DFT results

formula	symmetry	system	theory	remark	result
C	Fd-3m	Ge–Mg defect pair (Ge(C)–Mg(C)), charge -1, spin 1/2, about Cs symmetry, nucleus: C with 3 C at 1.45 to 1.53 Å and 1 Mg at 1.84 Å, 2.25 Å from the atom with the most spin	DD-PBE0 on HSE06 geometries	-	isotropic ¹³C hyperfine coupling constant 121 MHz; ¹³C anisotropic hyperfine parameter b (A∥ = a + 2b) 38.8 MHz; atomic spin population (Voronoi partitioning) 0.309 electrons
4H-SiC	P63mc	Ga on Si's site next to Ti on Si's site, 4H polytype, charge 0, spin 1/2, on the hexagonal site of Si and the quasi-cubic site of Si, about Cs symmetry, nucleus: C with 3 Si at 1.85 to 1.88 Å and 1 Ga at 2.02 Å, with the most spin, mean of 2 alike	DFT-HSE06	probably depends on the cell's size	isotropic ¹³C hyperfine coupling constant 15.2 MHz; ¹³C anisotropic hyperfine parameter b (A∥ = a + 2b) 18.3 MHz; atomic spin population (Voronoi partitioning) 0.180 electrons; spin-up minus spin-down s occupation in the atom's PAW sphere 0.005 electrons; local p-channel spin population (PAW-sphere projection) 0.103 electrons